Computed values

Task: estimate the r2SCAN result for Fe2IrPt2 (Immm).
Answer: largest spin moment within a sphere 3.33 μB

Q: What does r²SCAN+U+rVV10 give for Pb5Cu2(CO3)(SO4)3(OH)6 (Pmn2_1)?
A: The energy above hull is 0.0 meV/atom, the density is 5.81 g/cm³ and the formation energy with spin-orbit coupling is -1.376 eV/atom.
Experimentally, it has a density of 5.76 g/cm³ (caledonite, experimental).

Task: estimate the r²SCAN+rVV10 result for PoCl (C2/m).
Answer: energy above hull 19 meV/atom, cohesive energy 2.45 eV/atom, density 6.64 g/cm³ and formation energy with spin-orbit coupling -0.546 eV/atom

Task: estimate the r²SCAN+rVV10 result for C8H8CuF6N4Sb (P-1).
Answer: electrons per atom (filled shells, Cu 3d) 9.6, band centre from the valence band top (filled shells, Cu 3d) -0.94 eV, electrons per atom (filled shells, Sb 5s) 0.6, band centre from the valence band top (filled shells, Sb 5s) -10.71 eV, electrons per atom (filled shells, Sb 5p) 0.8 and band centre from the valence band top (filled shells, Sb 5p) -7.55 eV

Task: estimate the r²SCAN+U result for Eu2MgNpO6 (C2/m).
Answer: volume 14 Å³/atom

Task: estimate the r2SCAN result for HfIr4Sn6 (I-42m).
Answer: energy of formation -0.3 eV/atom

Q: What does HSE06 give for CaB12C2 (Imma)?
A: The calculated least direct gap is 2.60 eV and the calculated band gap with spin-orbit coupling is 2.23 eV.

Q: What does r²SCAN+rVV10 give for Rb3ScNp2Te6 (C2/m)?
A: The hole mass (at 9° from a) is 0.31 m_e, the hole mass (along b) is 1.6 m_e and the hole mass (at 9° from the normal to the ab plane) is 1.7 m_e.